Computed values

GGA-PBE gives GeSc2Se2Te2 (space group I-4m2) (+1.5% uniaxial strain along [100]) (remark: doubtful: the gap is so narrow that the bands may be inverted) a CBM effective mass of 0.33 mₑ.

r²SCAN gives Ba₃Hf₂SnO₉ (space group Cmmm) (under 10 GPa pressure) a CBM effective mass of 0.76 mₑ.

LDA predicts that YScAlInN4 (space group Cm) has a CBM effective mass of 0.40 mₑ.

GGA-PBE gives SbNi₂AlO₆ (space group R3) (-1% biaxial strain parallel to (0001)) a CBM effective mass of 0.36 mₑ.

rev-vdW-DF2 gives hafnium oxide (space group Pca2₁) (-0.8% uniaxial deformation along [010]) (remark: doubtful) a CBM effective mass of 1.68 mₑ.

GGA-PBEsol gives BaCaTi₂O₆ (space group P4/mmm) (-0.75% biaxial strain parallel to (001)) a CBM effective mass of 0.54 mₑ.

GGA-PBE predicts that C-type lutetium pyrosilicate (ε_biax = +3% in the (001) plane, all other strains zero) has a CBM effective mass of 0.45 mₑ.

LDA predicts that scandium nitride (space group P6₃/mmc) (remark: doubtful: the gap is so narrow that the bands may be inverted) has a CBM effective mass of 0.31 mₑ.